First-principles data

r2SCAN gives an O atom (bonded to 2 In and 2 Zn; 3.91 Å from the defect) at interstitial H (charge +1; as a hydroxyl; nearest metals Zn at 2.5 Å, Ga at 2.6 Å, Zn at 2.6 Å, In at 2.6 Å and In at 2.8 Å) in low-density a-InGaZnO4 (ρ = 4.75 g/cm³) (remark: not checked against measurements; a learned potential made the glass; without the cell's charged background, about 0.2 eV higher per unit of positive charge; with the core hole its sign may differ) an initial-state O 1s binding-energy shift (relative to its element's mean in the defect-free film) of -0.22 eV and an initial-state O 1s binding-energy shift (relative to the same atom without the defect) of 0.08 eV.